Na₂ClBr(112̄0) surface (space group R3̄m), 10.4 Å thick by MS2 => ionisation energy 6.26 eV
Ge₂Sc₂SeTe₄(010) surface (space group Cm), 5.8 Å thick by DFT (r2SCAN) => ionisation energy 5.26 eV
CsI3 (space group Pnma), (001) surface, 15.7 Å film by DFT (PBE) => ionisation energy 6.06 eV
2H-SiGe(101̄0) surface, H-passivated thin film, t = 3.4 Å by PBE0@PBE => ionisation energy 5.65 eV
Sb₂Te₃ (space group R3̄m), 2D sheet, 3L by hybrid DFT (HSE06) => ionisation energy 4.75 eV
1T-SnSe2 (space group P-3m1), sheet, 4 layers by RPBE+D3 => ionisation energy 5.79 eV
CdZn₄Se₅ (cadmium zinc selenide) (space group R3m), (112̄0) surface, 6.1 Å thick by DFT (PBEsol) => ionisation energy 5.67 eV
Pb₂SO, 2D sheet by HSEsol => ionisation energy 4.80 eV
BN (space group F-43m), (110) surface, 19.1 Å film by DFT (PBEsol) => ionisation energy 6.75 eV
ZnGeN2 (space group P21/c), (010) surface, 9.6 Å film by RPBE => ionisation energy 5.64 eV
GaAl₂As₃ (gallium aluminum arsenide) (space group I4̄m2), (100) surface, 6.1 Å thick by DFT (PBE) => ionisation energy 5.25 eV
CaPbTe₂ (calcium lead telluride) (space group R3̄m), (112̄0) surface, 9.0 Å thick by DFT (PBEsol) => ionisation energy 4.72 eV
MgZnBr₄ (magnesium zinc bromide) (space group P2/m), 2D sheet, 2L by PBE+D3(BJ) => ionisation energy 7.11 eV
SnGeO4 (space group P2/c), (001) surface, 5.1 Å film by PBE+D3(BJ) => ionisation energy 8.51 eV
BiP (space group R3m), (11-20) surface, 10.2 Å film by PW91 => ionisation energy 4.51 eV
Ge₂AsP, 2D sheet by DFT (r2SCAN) => ionisation energy 5.71 eV